First-principles data

With r2SCAN, we obtain for hexagonal Ca3BN3 (space group No. 176) an electron mass (in the ab plane) of 0.35 m_e and an electron mass (along c) of 0.78 m_e.
With r²SCAN+rVV10, we obtain for trigonal ScCaKCl6 (space group No. 163) an electron mass (in the ab plane) of 27 m_e.
With r2SCAN, we obtain for Mg2GaSn (space group P4/mmm) a wavelength (dip in reflectance) of 720 nm and a reflectance (dip in reflectance) of 62 %.
Calculations on La2YCu2Al7 (space group R-3m) with r2SCAN yield an interband ε2 (3 eV) of 17 and an interband ε2 (5 eV) of 8.5.
With r2SCAN, we obtain for triclinic Cu3Ag3P2S8 (space group No. 1) a bulk over shear modulus of 3.15, a longitudinal sound speed of 4.75 km/s, a transverse sound speed of 2.24 km/s, a mean sound speed of 2.52 km/s, a Debye temperature of 281 K and a minimum lattice thermal conductivity of 0.72 W/(m K).
With r²SCAN+rVV10, we obtain for Ca2NiSi (space group R3m) a states at the Fermi level of 0.64 per eV per atom.
With r2SCAN, we obtain for monoclinic AcCe5N6 (space group No. 12) an electrons per atom (filled shells, Ac 5f) of 0.3, a band centre from the Fermi level (filled shells, Ac 5f) of -2.68 eV, an electrons per atom (filled shells, N 2p) of 3.9 and a band centre from the Fermi level (filled shells, N 2p) of -2.76 eV.
Calculations on tetragonal CuPt3Ni12 (space group No. 123) with r2SCAN yield a states at the Fermi level of 1.10 per eV per atom.
With r2SCAN, we obtain for trigonal PbZn2As2 (space group No. 164) a resistivity times mean free path along worst axis of 192 ×10⁻¹⁶ Ω m².
Calculations on trigonal Mn2PbRbI8 (space group No. 147) with r²SCAN+U+rVV10 yield a mean Bader charge (Rb) of 0.89 e, a mean Bader charge (Pb) of 1.01 e, a mean Bader charge (Mn) of 1.15 e and a mean Bader charge (I) of -0.53 e.
Calculations on monoclinic TiRbCsSe2S (space group No. 12) with r²SCAN+rVV10 yield a distance to the next valence band of 0.00 eV.
With r2SCAN, we obtain for rhombohedral BaTa2O11P2 (space group No. 166) a bulk modulus of 88 GPa.
With r2SCAN, we obtain for monoclinic RuRhSr2O6 (space group No. 12) an energy above hull of 0.0 meV/atom, a cohesive energy of 5.22 eV/atom and a density of 6.19 g/cm³.
With r²SCAN+rVV10, we obtain for monoclinic C8H22I6N2Pb (space group No. 14) a hole mass (along c) of 0.47 m_e, a hole mass (along b) of 0.52 m_e and a hole mass (normal to the bc plane) of 35 m_e.
Calculations on HgCr2Se3S (space group Imm2) with HSE06 yield a calculated band gap of 0.54 eV.
Calculations on cubic CdLu2Se4 (space group No. 227) with r²SCAN+rVV10 yield an electrons per atom (filled shells, Lu 5d) of 1.8, an electrons per atom (filled shells, Lu 4f) of 14, a band centre from the valence band top (filled shells, Lu 4f) of -4.23 eV, an electrons per atom (filled shells, Cd 4d) of 10, a band centre from the valence band top (filled shells, Cd 4d) of -8.10 eV and an electrons per atom (filled shells, Se 4p) of 4.8.
Calculations on Ba2Ir2Ga2B (space group C2/m) with r2SCAN yield a states at the Fermi level per eV per atom of its element (Ba 5d) of 0.54, a states at the Fermi level per eV per atom of its element (Ir 5d) of 0.34, a states at the Fermi level per eV per atom of its element (Ga 4s) of 0.052, a states at the Fermi level per eV per atom of its element (Ga 4p) of 0.60 and a states at the Fermi level per eV per atom of its element (B 2p) of 0.32.
Calculations on orthorhombic Ru5V2Si (space group No. 55) with r2SCAN yield an electrons per atom (filled shells, V 3d) of 3.7, a band centre from the Fermi level (filled shells, V 3d) of -2.59 eV, an electrons per atom (filled shells, Ru 4d) of 7.3, a band centre from the Fermi level (filled shells, Ru 4d) of -3.00 eV, an electrons per atom (filled shells, Si 3p) of 2.8 and a band centre from the Fermi level (filled shells, Si 3p) of -4.48 eV.
With r²SCAN+rVV10 shifted to the HSE06 gap, we obtain for monoclinic NpLiCl5 (space group No. 15) a refractive index at 589 nm (at 58° from a) of 1.75, a refractive index at 589 nm (along b) of 1.79 and a refractive index at 589 nm (at 29° from c) of 1.79.
With r2SCAN, we obtain for tetragonal FeCaGe (space group No. 129) a field gradient Vzz (Ge) of 0.98 ×10²¹ V/m², a field gradient's asymmetry (Ge) of 0.95, a quadrupole coupling size (Ge) of 4.66 MHz and a highest NQR line (Ge) of 0.718 MHz.
Calculations on tetragonal AuPd6Cr (space group No. 123) with r²SCAN + SOC yield a magnetic anisotropy constant of -0.93 MJ/m³ and a magnetic anisotropy energy of -0.71 meV per magnetic atom.
With r2SCAN, we obtain for monoclinic Sn2PtBa2 (space group No. 12) a nearest neighbours (Pt–Sn) of 2.73 Å and a nearest neighbours (Ba–Sn) of 3.47 Å.
Calculations on cubic GdAgRb2F6 (space group No. 225) with r2SCAN yield an electron density of states mass of 0.34 m_e, an effective density of conduction states at 300 K of 5.1e+18 per cm³, a distance to the next conduction band of its spin of 0.82 eV, a distance to the conduction bottom of the other spin of 0.08 eV, a hole mass of 3.2 m_e and a hole density of states mass of 13 m_e.
Calculations on tetragonal Zn4Pt15Mn (space group No. 123) with r2SCAN yield a plasma frequency of 5.15 eV, a rms Fermi velocity of 4.30 ×10⁵ m/s, a resistivity times mean free path of 8.97 ×10⁻¹⁶ Ω m², a lowest plasma frequency of 4.40 eV, a highest plasma frequency of 5.49 eV and a resistivity times mean free path along best axis of 7.88 ×10⁻¹⁶ Ω m².